DFT results

When solute Si atoms in Mo$_3$Al [Pm-3n] (chemical-potential range limited by precipitation of the pure elements or by vacancies forming spontaneously, without other compounds as competing phases) is calculated with optB86b-vdW on r2SCAN geometries (remark: the same calculation in r2SCAN missed its lab check; this route is in doubt), the equilibrium activation energy of diffusion by Mo vacancies, from its most stable site (Mo-rich) is 7.02 eV and the equilibrium activation energy of diffusion by Mo vacancies, from its most stable site (Al-rich) is 5.50 eV.
When solute Y atoms in Mo$_3$Si [Pm-3n] (chemical-potential range limited by precipitation of the pure elements or by vacancies forming spontaneously, without other compounds as competing phases) is calculated with r²SCAN (remark: this method missed its lab check), the equilibrium activation energy of diffusion by Mo vacancies, from its most stable site (Mo-rich) is 4.97 eV and the equilibrium activation energy of diffusion by Mo vacancies, from its most stable site (Si-rich) is 4.52 eV.
We ran r²SCAN on solute K atoms in MoC [P-6m2] (chemical-potential range limited by precipitation of the pure elements or by vacancies forming spontaneously, without other compounds as competing phases) (remark: this method missed its lab check; this route is in doubt) and found that its equilibrium activation energy of diffusion by Mo vacancies, from its most stable site (Mo-rich) is 7.45 eV and its equilibrium activation energy of diffusion by Mo vacancies, from its most stable site (C-rich) is 7.02 eV.
When dissolved W in MoP [P-6m2] (rich limits set by the pure elements or spontaneous vacancies, ignoring other compounds) is calculated with PBEsol on r2SCAN geometries (remark: the same calculation in r2SCAN missed its lab check; this route is in doubt), the equilibrium activation energy of diffusion by Mo vacancies, from its most stable site (Mo-rich) is 6.79 eV and the equilibrium activation energy of diffusion by Mo vacancies, from its most stable site (P-rich) is 5.27 eV.